First-principles data

Within r2SCAN+D4, rhombohedral GeAs₂Te₂Se₂ in No. 166 is found to have a volume of 25 Å^3/atom. trigonal Fe-Co compound Fe₇Co₂ in No. 164 was studied in r2SCAN, where its volume equals 11 Å^3/atom. tetragonal LiScSb₄O₈ in No. 117 was studied in r2SCAN+rVV10, where its volume equals 15 Å^3/atom. rhombohedral Ti₅ON₄ in No. 166 was studied in r2SCAN, where its volume equals 10 Å^3/atom.